Simulation summary

Ba4TiRuO8 (Cmmm), -1% uniaxial strain along [010]; r2SCAN; total magnetic moment per atom 0.1 Bohr magnetons per atom
VFe2 (I4/mmm); LDA+SOC (remark: doubtful); total magnetic moment per atom 1.1 Bohr magnetons per atom
CoNi5 (P-62m); TM; total magnetic moment per atom 0.8 Bohr magnetons per atom
HfFe4Al (F-43m), spins parallel; vdW-DF2; total magnetic moment per atom 0.9 Bohr magnetons per atom
BaScIrO6 (P312); r2SCAN; total magnetic moment per atom 0.2 Bohr magnetons per atom
D019 MoCo3 (P63/mmc); PBEsol; total magnetic moment per atom 0.2 Bohr magnetons per atom
Fe3TlCd2 (P4/mmm); TASK; total magnetic moment per atom 1.5 Bohr magnetons per atom
OsCl4 (Cmmm), +2% biaxial strain in the (001) plane, other dimensions held; rev-vdW-DF2; total magnetic moment per atom 0.0 Bohr magnetons per atom